formula & space group & case & theory & remark & result \\
\hline
RbScS2(11-20) surface & R-3m & 7.6-Å-thick slab & HSE & - & γ_surf 0.45 J m⁻² \\
Cu2CdSnTe4 & I-42m & zirconium substitutional on cadmium, sublattice concentration 1/4 & r²SCAN & doubtful & energy of substitution -0.26 eV \\